- LaIr₂ on Si(001): r2SCAN interfacial energy 0.02 J/m²
- Na on CdZnTe2(001): r2SCAN interfacial energy -2.61 J/m²